Calculated properties

MACE-MPA-0 (machine-learned potential) predicts that L10 NiFe (#123) (+1% uniaxial strain parallel to [001]) has a softest optical mode frequency at q = 0 (negative if unstable) of 164.3 cm⁻¹.
r2SCAN predicts that a two-dimensional (2D) nanosheet of ScInNb2S4Se4 (remark: doubtful) has an electron affinity χ of 5.6 eV.
PBEsol gives tetragonal B2Te5 (#87) an elastic Debye temperature θD of 224.8 K.
HSE06 predicts that GaAlNP (P3m1) (-0.8% biaxial strain in the (0001) plane) has a computed band gap of 0.0 eV.